Calculated properties

At the MACE-MPA-0 (machine-learned potential) level, CsAu3Se2 (P-3m1) shows a G_VRH of 3.06 GPa, an E_VRH of 8.05 GPa, a C11 of 15.44 GPa, a C12 of 8.30 GPa, a C13 of 5.77 GPa and a C33 of 5.91 GPa.
At the Stillinger-Weber (force field) level, Cd3ZnTe4 (P-43m) shows a G_VRH of 20.49 GPa, an E_VRH of 53.45 GPa, a C11 of 66.86 GPa, a C12 of 34.76 GPa, a C44 of 24.13 GPa and a Poisson's ratio (Voigt–Reuss–Hill average) of 0.304.
According to SevenNet-0+D3(BJ) (machine-learned potential), Bi2GaTlO6 (P-6m2) has a G_VRH of 29.99 GPa, an E_VRH of 83.57 GPa, a C11 of 155.7 GPa, a C12 of 118.7 GPa, a C13 of 114.6 GPa and a C33 of 166.8 GPa.
According to PET-MAD-S 1.6 (machine-learned potential), SnHgSeTe (Pmm2) has a G_VRH of 11.61 GPa, an E_VRH of 30.26 GPa, a Poisson's ratio (Voigt–Reuss–Hill average) of 0.303, an aggregate compressional wave velocity V_P of 2.373 km/s, a polycrystalline shear wave velocity of 1.261 km/s and a Debye temperature from elastic constants of 135.2 K.